DFT results

HSE06 + spin-orbit coupling run on In2CaBa2O6 (space group I4/mmm, tetragonal), electrons as charge carriers finished: thermopower S with 1e+18 carriers/cm³ at 300 K = -366 μV K⁻¹, thermopower S with 1e+19 carriers/cm³ at 300 K = -181 μV K⁻¹, thermopower S with 1e+20 carriers/cm³ at 300 K = -58 μV K⁻¹